Simulation summary

[optB88-vdW//r2SCAN+rVV10] amorphous HfO2 with 6.7 OH per nm², tetrakis(dimethylamido)hafnium adsorbed on a full inhibitor layer of octylphosphonic acid (bound by OctPO3H2 + OH* → PC8H17O3* + H* + H2O; 5.0 per nm²), less one molecule per cell,, 1.19 nm² cell (remark: not checked against measurements; one patch of a glass that a learned potential made; the reference layer relaxed to a lower form): adsorption energy of the intact molecule, negative when bound = -1.06 eV